Simulation summary

At the ωB97X-D3(BJ) level, gaseous IrOI2 (name: diiodooxoiridium) shows a r(Ir-O) of 1.662 angstrom, an iridium–iodine distance (centre to ligand) of 2.485 angstrom, an angle between two Ir–I bonds of 119 ° and an I–Ir–O interatomic angle of 121 °.

According to RPBE//rev-vdW-DF2, CH3CHO(a) → CH2CHO(a) + H(a) on the Mo(110) facet (remark: not checked against measurements) has a ΔrE for separately adsorbed species of -0.34 eV.

According to r2SCAN on HSE06 geometries, a vacancy of O in monoclinic HfO2 in P21/c (charge +1, spin 1/2, on the O site with 3 Hf at a mean 2.08 Å, about C1 symmetry, nucleus: O with 3 Hf at 2.05 to 2.11 Å, 3.65 Å from the atom with the most spin) (remark: in a test radical the isotropic part was over 25% off the all-electron value) has a ¹⁷O hyperfine coupling (Axx + Ayy + Azz)/3 of -12.0 MHz and a uniaxial hyperfine constant b of the oxygen-17 nucleus (A∥ = a + 2b) of -3.36 MHz.

According to r2SCAN meta-GGA, an O atom (bonded to 2 Ga and 1 Zn; 3.34 Å from the defect) at interstitial H (charge -1; as a hydroxyl; nearest metals Zn at 2.4 Å, Zn at 2.5 Å, Ga at 2.8 Å, Ga at 2.9 Å and Zn at 2.9 Å) in amorphous phase of In-Ga-Zn-O with 1:3:6 cation stoichiometry (remark: such values missed their lab check; a learned potential made the glass; it may ionize in a larger cell; metals trap two of the electrons, and in HSE06 such forms are almost never as stable as charge +1) has a ¹⁷O C_Q of 4.77 MHz and an EFG tensor asymmetry of 0.62.

At the B2GP-PLYP-D3(BJ)//ωB97X-D3(BJ) level, the gas-phase dissociative electron attachment e⁻ + Al(SiMe3)Cl2 → AlCl2 + SiMe3⁻ (remark: not checked against measurements) shows a 0 K thermochemical limit for the reaction of 2.29 eV.

At the RPBE//rev-vdW-DF2 level, Ni(iPr-amd)2 adsorbed on Al/Ni-terminated NiAl(110) precovered with 8.5 H per nm² (1.64 nm² cell, iPr-amd: N,N'-diisopropylacetamidinate) (remark: the same calculation in rev-vdW-DF2 missed its lab check on clean surfaces) shows an E_ads (negative if bound) of 1.94 eV.

According to HSE06 on r2SCAN geometries, an O atom (bonded to 2 In and 2 Zn; 3.41 Å from the defect) at interstitial H (charge +1; as a hydroxyl; nearest metals In at 2.6 Å, In at 2.7 Å, Zn at 2.8 Å, Zn at 3.0 Å and In at 3.1 Å) in amorphous InGaZnO4 of low density (5.53 g/cm³) (remark: such values missed their lab check; a learned potential made the glass) has a ¹⁷O C_Q of -1.37 MHz.

According to CCSD(T) with measured sublimation enthalpies and rev-vdW-DF2's formation energy of the solid, the overall reaction Pt(PF3)4(g) + (1/2) Si2H6(g) = PtSi(s) + 4 PF3(g) + (3/2) H2(g) has a reaction enthalpy ΔH at T = 298 K of 0.02 eV.

At the LAK on r2SCAN geometries level, an In atom (bonded to 5 O; to 6 O without the defect; 2.38 Å from the defect) at an O vacancy holding one H (charge -1; as H on metal; the missing O was bonded to 2 In and 1 Ga; nearest metals Ga at 1.7 Å, In at 2.3 Å, In at 2.4 Å, Ga at 3.1 Å and In at 3.2 Å) in amorphous In-Ga oxide (In:Ga = 1:1) (remark: such values missed their lab check, which had only other elements; a learned potential made the glass; metals trap two of the electrons, and in HSE06 such forms are almost never as stable as charge +1; the sign means little, as η is near 1) shows an indium-115 quadrupolar coupling C_Q of -260 MHz.

At the r2SCAN meta-GGA level, 4H-SiC (P63mc) with Bi on 2.08% of the Si sites (1.0×10²¹ cm⁻³) (periodic array of neutral dopants, site beside 4 C (quasi-cubic), at the undoped r2SCAN lattice, site symmetry 3m, no spin-orbit coupling) (remark: not checked against measurements; another form is close in energy, and other methods may prefer it; its carriers are neither clearly free nor bound) shows a mean energy of the minority-spin Bi s level in the conduction band (above the valence band edge) of 2.66 eV, a bottom of the minority-spin Bi s level in the conduction band (above the valence band edge) of 2.29 eV, a top of the minority-spin Bi s level in the conduction band (above the valence band edge) of 2.87 eV, a filling of the minority-spin Bi s level in the conduction band of 37 % and a share on Bi of the minority-spin Bi s level in the conduction band of 29 %.

According to PBEsol + Landauer transport, the Σ35 (513)[11-2] symmetric tilt grain boundary in rock-salt ZrN (remark: the same calculation in r2SCAN missed its lab check on pure metals' clean boundaries) has a RA of 0.765 fΩ m², an average reflection probability R of 46.3 % and a Landauer conductance per unit area of 0.6057 ×10¹⁵ S/m².

According to RPBE//rev-vdW-DF2, MoBr4 adsorbed on the Si-terminated (112) surface of tetragonal MoSi2 (remark: the same calculation in rev-vdW-DF2 missed its lab check on binding energies) has a ΔG of adsorption at 200 °C and a pressure of 10 Pa, harmonic adsorbate model of 0.06 eV, a ΔG of adsorption at 300 °C and a pressure of 10 Pa, harmonic adsorbate model of 0.34 eV and a ΔG of adsorption at 400 °C and a pressure of 10 Pa, harmonic adsorbate model of 0.62 eV.

According to B2GP-PLYP-D3(BJ)//ωB97X-D3(BJ), the gas-phase dissociative ionization e⁻ + RhI(CO)2 → RhI(CO) + CO⁺ + 2 e⁻ (remark: not checked against measurements; a ground state's spin is unsure) has a 0 K thermochemical limit for the reaction of 16.23 eV.

According to PBE0-D3(BJ), the gas-phase reaction Co(acac)(C2H4)2 → Co(C2H4)2 + acac (acac: acetylacetonato) (remark: not checked against measurements; a ground state's spin is unsure) has a DH_298 (bond dissociation enthalpy) of 335.0 kJ mol⁻¹ and a reaction entropy at 298 K and 1 bar of 186 J/(mol K).

At the PBEsol ΔSCF on r2SCAN geometries level, a Hf atom (bonded to 5 O at 2.06 to 2.28 Å, 1 F at 2.10 Å and 1 N at 2.45 Å; bonded to the added F; 2.6 Å into the monoclinic HfO2(010) from the electrode's outer plane) at F on O's site (2.1 Å into the monoclinic HfO2(010) from the electrode's outer plane) in a stack of monoclinic HfO2(010) between TiN(001) electrodes (remark: atoms' shifts narrowly missed their lab check; one small model of the interface; the stack has a lower, rebuilt form; includes a wider rearrangement of the stack; atoms move off their sites; without the defect, a final state screened by an electron from the metal, up to 1 eV under the poorly screened one; a final state screened by an electron from the metal, up to 1 eV under the poorly screened one; the frozen core made Hf's shifts 21% too large in test molecules) shows a ΔBE (Hf 4f, same atom, with defect minus without) of 0.43 eV, a Hf 4f core-level shift in the initial-state approximation, with respect to the same atom in the absence of the defect of 0.60 eV and a core-hole screening contribution to the Hf 4f shift with respect to the same atom in the absence of the defect of -0.17 eV.

According to PW6B95-D3(BJ)//ωB97X-D3(BJ), the gas-phase oxidative addition CoCp(CO) + N2H4 → Co(NH2)2Cp(CO) (remark: the same calculation in ωB97M-V missed its lab check on transition metals' reaction enthalpies) has a ΔrH(298 K) of -25.6 kJ mol⁻¹.

According to HSE06 on r2SCAN+rVV10 geometries, perovskite SrTiO3 with 1 substitutional Sc_Ti and 1 interstitial H in 4 formula units (lowest in energy of the arrangements tried, cell shape and volume relaxed, space group P1) (remark: not checked against measurements) has a theoretical E_gap of 3.46 eV.

At the TASK on r2SCAN geometries level, P63mc 4H-SiC with 6.25% Al occupancy of the C sublattice (3.0×10²¹ cm⁻³) (charge-neutral periodic doping, hexagonal site bonded to 4 silicon atoms, cell fixed to the undoped r2SCAN lattice, dopant site symmetry 3m, no spin-orbit interaction) (remark: not checked against measurements; another form is close in energy, and other methods may prefer it) shows a theoretical mean energy of the third-lowest minority-spin impurity band in the gap (above the valence band edge) of 2.48 eV, a theoretical bottom of the third-lowest minority-spin impurity band in the gap (above the valence band edge) of 1.49 eV, a theoretical top of the third-lowest minority-spin impurity band in the gap (above the valence band edge) of 3.25 eV, a filling of the third-lowest minority-spin impurity band in the gap of 41 %, a share on Al of the third-lowest minority-spin impurity band in the gap of 24 % and a share on Al's neighbors of the third-lowest minority-spin impurity band in the gap of 38 %.

According to transition-state theory on optB88-vdW//r2SCAN+rVV10, the reaction Si-H* + RuCp2 → Si-Ru(C5H5)* + CpH (RuCp2 = bis(cyclopentadienyl)ruthenium) on Si(100)-(2×1), with one H on each dimer atom (1.18 nm² cell, gas at 10 Pa) (remark: not checked against measurements) has an activation energy from the local Arrhenius slope for gaseous product desorption at 250 °C of 0.65 eV and a log10(k_des/s⁻¹) of the gaseous product at 250 °C of 11.9.

According to RPBE on r2SCAN geometries, vacancy-mediated silicon diffusion in TaC in No. 225 (substituting for Ta, as a complex with a vacant Ta site) (remark: the same calculation in r2SCAN missed its lab check; a saddle isn't fully relaxed) has an extrinsic diffusion activation energy (fixed vacancy concentration) of 4.10 eV.

At the r2SCAN+rVV10//rev-vdW-DF2 level, scission of Ni(CH2CHCH2)* into Ni(CH2CHCH)* and H* on the (100) face of the δ phase of Ni2Si terminated by Ni (axes b < a < c) (remark: the same calculation in rev-vdW-DF2 missed its lab check) shows a forward activation barrier from the adsorbed reactant of 0.78 eV.

According to LAK on r2SCAN geometries, a Ga atom (bonded to 4 O; 2.40 Å from the defect) at interstitial H (charge +1; as a hydroxyl; nearest metals Ga at 2.4 Å, In at 2.5 Å, Ga at 2.7 Å, Ga at 2.8 Å and In at 3.2 Å) in amorphous In-Ga-Zn oxide (In:Ga:Zn = 2:2:1) (remark: such values missed their lab check; a learned potential made the glass) has a ⁷¹Ga quadrupole coupling constant (C_Q) of -20.7 MHz.

According to r2SCAN+rVV10, Se on P's site in zinc-blende InP in F-43m has a Q_Bader(Se), q = +1 of -0.87 e.

At the transition-state theory on r2SCAN-D4//PBE0-D3(BJ) level, the gas-phase reaction Ga(OMe)3 → GaH(OMe)2 + HCHO (remark: not checked against measurements) shows a log10 of the high-pressure-limit unimolecular rate constant k∞ in s⁻¹ at 200 °C of -4.3, a log10 of the high-pressure-limit unimolecular rate constant k∞ in s⁻¹ at 300 °C of -1.2 and a log10 of the high-pressure-limit unimolecular rate constant k∞ in s⁻¹ at 400 °C of 1.0.

At the PBEsol on rescaled r2SCAN geometries level, a free-standing 1.09 nm thick (110) film of Ir in No. 225 (8 ML, T = 300 K, I ∥ [1-10]) (remark: not checked against measurements; a lower magnetic state may have been missed; functionals differ widely on its moments) shows a ballistic conductance per unit width of 23.3 G₀/nm, a ballistic electrical conductance divided by cross-section area of 1.67 ×10¹⁵ S/m², a ballistic conductance per unit area normalised by its bulk value of 0.816 and a conductivity relative to bulk at the same constant relaxation time of 0.557.

According to PBE0-D3(BJ)//ωB97X-D3(BJ), the gas-phase silylation Ir(acac)(CO)2 + SiHCl3 → Ir(SiCl3)(CO)2 + Hacac (Hacac: acetylacetone (enol), acac: acetylacetonate) (remark: not checked against measurements) has a ΔrH(298 K) of 96.3 kJ mol⁻¹.

According to HSE06 hybrid DFT, an O(C) center in cubic diamond (C) (defect charge of +2) (remark: from a small supercell, whose images affect the defect strongly) has an O–C interatomic distance (4 closest C neighbours) of 1.64 angstrom and a stretching force constant between oxygen and each of its 4 nearest carbon atoms of -5.8 eV/Å².

At the RPBE level, a regular In-O bond near the interface of amorphous Al2O3 on bixbyite In2O3(001) (0.6 Å into the bixbyite In2O3 from interface 2, total charge 0, reaction: In-O + H2 → In-H + H-O) (remark: one path at one site in one model; not checked against measurements) shows an IS energy referenced to the separated reactants, neutral site and gas-phase H2 of 1.04 eV and a TS energy referenced to the separated reactants, neutral site and gas-phase H2 of 2.46 eV.

At the LDA on r2SCAN geometries level, the antiphase boundary on (112) in ZnSe in No. 216 (translation state displaced in-plane from the ideal structure, arithmetic mean of two crystallographically distinct boundaries) (remark: not checked against measurements; the two boundaries charge each other, so it depends on their spacing) shows a fault energy per unit area of 1883 mJ/m².

At the CCSD(T)//ωB97X-D3(BJ) level, the gas-phase dissociative electron attachment e⁻ + InMe2(SH) → InMe(SH)⁻ + CH3 (remark: not checked against measurements) shows a 0 K thermochemical limit for the reaction of 0.71 eV.

According to rev-vdW-DF2//r2SCAN+rVV10, an inhibitor layer of acetic acid (bound by AcOH + OH* → C2H3O2* + H2O) on hydroxylated monoclinic ZrO2(-111), with 4.5 bridging OH per nm² (1.33 nm² cell) (remark: r2SCAN+rVV10 missed its lab check on layers' densities and losses) has a stepwise reaction energy per added molecule for a coverage increase from 0 to 0.8 molecules/nm² of -1.00 eV, a stepwise reaction energy per added molecule for a coverage increase from 0.8 to 1.5 molecules/nm² of -1.02 eV, a stepwise reaction energy per added molecule for a coverage increase from 1.5 to 2.3 molecules/nm² of -1.03 eV, a stepwise reaction energy per added molecule for a coverage increase from 2.3 to 3 molecules/nm² of -0.41 eV, a stepwise reaction energy per added molecule for a coverage increase from 3 to 3.8 molecules/nm² of -0.69 eV and a stepwise reaction energy per added molecule for a coverage increase from 3.8 to 4.5 molecules/nm² of -0.17 eV.

At the LC-ωPBE-D3(BJ)/SMD//B3LYP-D4 level, HF-assisted hydrolysis of the Si–N bond in the silicon nitride cluster model Si(NH2)3-NHSiH3 in aqueous solution (explicit solvation by 3 further H2O, 1 mol dm⁻³ etchant, by an associative mechanism) (remark: this method missed its lab check; ωB97M-V's Si-N barriers are far below those from measured etch rates) shows a ΔG‡ at 25 °C (maximum rise in G from the reactants or any prior minimum) of 31.7 kJ mol⁻¹ and a log10 of the pseudo-first-order Eyring rate constant per bond in s⁻¹ at 25 °C and 1 mol/L etchant of 7.2.